Calculated properties

Within Boltzmann equation in r²SCAN+U, BaCu10O6 (space group P42212) (temperature: 300) is found to have an average frequency-normalised phonon broadening at 300 K from r2SCAN+U Boltzmann transport calculations of 4.59 % and a coherence fraction κC/κL at 300 K (r2SCAN+U, BTE) of 60.07 %.
Within Boltzmann equation in r²SCAN+U, Cr2 Ni1 O7 (space group P2_1/c, monoclinic) (temperature: 300) is found to have an average frequency-normalised phonon broadening at 300 K from r2SCAN+U Boltzmann transport calculations of 1.86 % and a coherence fraction κC/κL at 300 K (r2SCAN+U, BTE) of 11.37 %.
Within Boltzmann equation in r²SCAN+U, Co4 Mn5 O10 (space group Cc, monoclinic) (temperature: 300) is found to have an average frequency-normalised phonon broadening at 300 K from r2SCAN+U Boltzmann transport calculations of 1.95 % and a coherence fraction κC/κL at 300 K (r2SCAN+U, BTE) of 12.91 %.
Cu1 O2 Pd1 (space group Pmna, orthorhombic) (temperature: 300) was studied in Boltzmann equation in r²SCAN+U, where its average frequency-normalised phonon broadening at 300 K from r2SCAN+U Boltzmann transport calculations equals 0.53 % and its coherence fraction κC/κL at 300 K (r2SCAN+U, BTE) equals 0.21 %.
Within Boltzmann equation in r²SCAN+U, Al1 Be3 Cu1 O5 (space group R3m, rhombohedral) (temperature: 300) is found to have an average frequency-normalised phonon broadening at 300 K from r2SCAN+U Boltzmann transport calculations of 0.40 % and a coherence fraction κC/κL at 300 K (r2SCAN+U, BTE) of 0.21 %.
O6 Sn1 Ti1 Tl4 (space group P2_1/c, monoclinic) was studied in Boltzmann equation in r²SCAN+U, where its average frequency-normalised phonon broadening at 300 K from r2SCAN+U Boltzmann transport calculations equals 9.28 %.
Within Boltzmann equation in r²SCAN+U, Mg2MnF6 (space group P42/mnm) (temperature: 300) is found to have an average frequency-normalised phonon broadening at 300 K from r2SCAN+U Boltzmann transport calculations of 1.80 % and a coherence fraction κC/κL at 300 K (r2SCAN+U, BTE) of 7.66 %.
Hf1 O50 W24 (space group P3, trigonal) (temperature: 300, grain: 50) was studied in Boltzmann equation in r²SCAN+U, where its average frequency-normalised phonon broadening at 300 K from r2SCAN+U Boltzmann transport calculations equals 0.58 % and its coherence fraction κC/κL at 300 K (r2SCAN+U, BTE) equals 3.57 %.
Ni6 O8 Pt1 (space group Fm-3m, cubic) (temperature: 300) was studied in Boltzmann equation in r²SCAN+U, where its average frequency-normalised phonon broadening at 300 K from r2SCAN+U Boltzmann transport calculations equals 1.93 % and its coherence fraction κC/κL at 300 K (r2SCAN+U, BTE) equals 2.42 %.
Ba10 O24 Pt1 V6 (space group P-3, trigonal) (temperature: 300) was studied in Boltzmann equation in r²SCAN+U, where its average frequency-normalised phonon broadening at 300 K from r2SCAN+U Boltzmann transport calculations equals 8.78 %.
B1 Mo1 O3 (space group R-3c, rhombohedral) (temperature: 300) was studied in Boltzmann equation in r²SCAN+U, where its average frequency-normalised phonon broadening at 300 K from r2SCAN+U Boltzmann transport calculations equals 0.58 % and its coherence fraction κC/κL at 300 K (r2SCAN+U, BTE) equals 0.82 %.
Within Boltzmann equation in r²SCAN+U, Ni1 O6 Pt1 Rh2 (space group R3, rhombohedral) (temperature: 300) is found to have an average frequency-normalised phonon broadening at 300 K from r2SCAN+U Boltzmann transport calculations of 0.54 % and a coherence fraction κC/κL at 300 K (r2SCAN+U, BTE) of 0.32 %.
Within Boltzmann equation in r²SCAN+U, Cu1 Hg3 O4 (space group C2/c, monoclinic) (temperature: 300) is found to have an average frequency-normalised phonon broadening at 300 K from r2SCAN+U Boltzmann transport calculations of 3.20 % and a coherence fraction κC/κL at 300 K (r2SCAN+U, BTE) of 14.00 %.
B6 Mn4 O13 (space group I-43m, cubic) (temperature: 300) was studied in Boltzmann equation in r²SCAN+U, where its average frequency-normalised phonon broadening at 300 K from r2SCAN+U Boltzmann transport calculations equals 1.03 %.
Be1 Co1 Cr4 O8 (space group F-43m, cubic) (temperature: 300) was studied in Boltzmann equation in r²SCAN+U, where its average frequency-normalised phonon broadening at 300 K from r2SCAN+U Boltzmann transport calculations equals 0.70 % and its coherence fraction κC/κL at 300 K (r2SCAN+U, BTE) equals 2.00 %.
Within Boltzmann equation in r²SCAN+U, Be1 Ni1 O2 (space group P3m1, trigonal) (temperature: 300, grain: 20) is found to have an average frequency-normalised phonon broadening at 300 K from r2SCAN+U Boltzmann transport calculations of 2.59 % and a coherence fraction κC/κL at 300 K (r2SCAN+U, BTE) of 1.95 %.